Compound; Functional; Remark; Work function of the parted electrode [eV]; Unrelaxed work of separation [J/m²]
amorphous HfO₂–FeRu interface; r2SCAN meta-GGA; a learned potential made the glass; 4.46; 2.14